First-principles data

We ran HSE on a neutral Si vacancy (site 3 of 8) in Si2CGe [Pm] (32-atom cell, from the pure elements) (remark: doubtful: it includes the strain energy of another functional's geometry) and found that its defect formation energy is 1.6 eV.

We ran GGA-PBEsol on a neutral Cu vacancy defect (VCu) in LaCuZnGa₂ [I4̄m2] (25-atom cell, from the pure elements) and found that its defect formation energy is 1.1 eV.

We ran GGA-PBEsol on a neutral Sb vacancy in RuSbP [Pmn21] (24-atom cell, from the pure elements) and found that its defect formation energy is 2.3 eV.

When a neutral Ge vacancy in Mn4FeGe3 [P-31m] (32-atom cell, from the pure elements) is calculated with GGA-PBEsol, the defect formation energy is 2.5 eV.

When a neutral Rh vacancy defect (VRh) in Rh₂Pt [I4/mmm] (27-atom cell, Pt-rich) is calculated with MS1 (remark: doubtful: it includes the strain energy of another functional's geometry), the defect formation energy is 1.6 eV.

When a neutral Mg antisite on the Cu site (MgCu) in Ca₂Mg₂CuP₃ [P6₃/mmc] (48-atom cell, from the pure elements) is calculated with PBEsol+D3 (remark: doubtful: it includes the strain energy of another functional's geometry), the defect formation energy is 0.5 eV.

We ran HSE on neutral C at an interstitial site (Cᵢ) in MoPt₂SiGe₂ [Pmc2₁] (24-atom cell, from the pure elements) (remark: doubtful: it includes the strain energy of another functional's geometry) and found that its defect formation energy is 2.5 eV.

We ran GGA-PBEsol on a neutral Ti vacancy defect (VTi) in Ti₂MoPd [Fm3̄m] (32-atom cell, from the pure elements) and found that its defect formation energy is 3.6 eV.